ZnO (space group P63mc) doped with 1.2×10²¹ cm⁻³ B (2.78% of the Zn sublattice), non-SOC calculation, ordered array of neutral impurities, host at its undoped r2SCAN lattice constants by DFT (r2SCAN) (remark: not checked against measurements) -> Fermi level above the conduction band edge (undoped host with as many electrons in jellium) 1.222 eV
Ge-doped InAs (F-43m, 6.6×10²⁰ cm⁻³, 3.7% of In sites substituted), ordered neutral dopants, r2SCAN+rVV10 lattice parameters of the pristine host, spin-orbit coupling neglected by DFT (r2SCAN) (remark: not checked against measurements) -> Fermi level above the conduction band edge (undoped host with as many electrons in rigid bands) 1.344 eV, density of states at the Fermi level (undoped host with as many electrons in rigid bands) 3.5e+21 per eV per cm³
3C-SiC (F-43m) with P on 0.926% of the C sites (4.5×10²⁰ cm⁻³), periodic array of neutral dopants, at the undoped r2SCAN lattice, no spin-orbit coupling by TASK on r2SCAN geometries (remark: not checked against measurements) -> Fermi level above the conduction band edge 0.312 eV
tetragonal SnO2 (P42/mnm) with 3.12% of the O atoms replaced by Cl (1.7×10²¹ cm⁻³), periodic neutral dopants on C_2v sites, pristine r2SCAN cell, no SOC by TASK on r2SCAN geometries (remark: not checked against measurements; another form is close in energy, and other methods may prefer it) -> Fermi level above the conduction band edge (undoped host with as many electrons in rigid bands) 1.494 eV, density of states at the Fermi level (undoped host with as many electrons in rigid bands) 2.3e+21 per eV per cm³
4H-SiC (P63mc) with As on 6.25% of the Si sites (3.0×10²¹ cm⁻³), periodic array of neutral dopants, site beside 4 C (quasi-cubic), at the undoped r2SCAN lattice, site symmetry 3m, no spin-orbit coupling by TASK on r2SCAN geometries (remark: not checked against measurements; another form is close in energy, and other methods may prefer it; the band is ill-defined at some k-points; the Fermi level is uncertain) -> Fermi level above the conduction band edge 0.435 eV
rhombohedral (R3m) InGaZnO4 in which 6.25% of the In is replaced by Ti ([Ti] = 7.7×10²⁰ cm⁻³), ordered uncharged dopants in a crystal with separate gallium and zinc layers, r2SCAN-optimized lattice of the undoped material, spin-orbit effects ignored by TASK on r2SCAN geometries (remark: not checked against measurements; dopant states pin the Fermi level, so the carrier count is an estimate) -> Fermi level above the conduction band edge (undoped host with as many electrons in rigid bands) 0.758 eV, density of states at the Fermi level (undoped host with as many electrons in rigid bands) 1.3e+21 per eV per cm³
InP (F-43m) with Sn on 3.7% of the In sites (7.3×10²⁰ cm⁻³), periodic array of neutral dopants, at the undoped r2SCAN+rVV10 lattice, no spin-orbit coupling by HSE06 on r2SCAN geometries (remark: not checked against measurements) -> Fermi level above the conduction band edge (undoped host with as many electrons in rigid bands) 1.006 eV, density of states at the Fermi level (undoped host with as many electrons in rigid bands) 4.7e+21 per eV per cm³
3C-SiC (F-43m) with Te on 6.25% of the C sites (3.0×10²¹ cm⁻³), periodic array of neutral dopants, at the undoped r2SCAN lattice, no spin-orbit coupling by DFT (r2SCAN) (remark: not checked against measurements) -> Fermi level above the conduction band edge (undoped host with as many electrons in jellium) 1.413 eV
Si-doped InP (F-43m, 6.1×10²⁰ cm⁻³, 3.12% of In sites substituted), ordered neutral dopants, r2SCAN+rVV10 lattice parameters of the pristine host, spin-orbit coupling neglected by DFT (r2SCAN) (remark: not checked against measurements) -> Fermi level above the conduction band edge (undoped host with as many electrons in rigid bands) 0.920 eV, density of states at the Fermi level (undoped host with as many electrons in rigid bands) 3.7e+21 per eV per cm³
substitutionally doped 2H-MoSe2 (P63/mmc, Re on Mo, site fraction 12.5%, N_Re = 2.0×10²¹ cm⁻³), bulk layered structure, periodically repeated neutral impurities, r2SCAN+rVV10 lattice of the pure host, spin-orbit coupling not included by LAK on r2SCAN+rVV10 geometries (remark: not checked against measurements) -> Fermi level above the conduction band edge (undoped host with as many electrons in rigid bands) 0.223 eV, density of states at the Fermi level (undoped host with as many electrons in rigid bands) 2e+22 per eV per cm³
2H-WS2 (P63/mmc) with Br on 6.25% of the S sites (2.3×10²¹ cm⁻³), bulk layered crystal, periodic array of neutral dopants, at the undoped r2SCAN+rVV10 lattice, no spin-orbit coupling by r2SCAN on r2SCAN+rVV10 geometries (remark: not checked against measurements; the sampled k-points may miss some valleys) -> Fermi level above the conduction band edge (undoped host with as many electrons in jellium) 0.271 eV
In2O3:Sn (Ia-3, [Sn] = 9.5×10²⁰ cm⁻³, 3.12% of In sites), uncharged dopants in a regular array, each next to 6 oxygen atoms, r2SCAN lattice as before doping, point symmetry -3 at the dopant, SOC ignored by LAK on r2SCAN geometries (remark: not checked against measurements; another form is close in energy, and other methods may prefer it) -> Fermi level above the conduction band edge 1.164 eV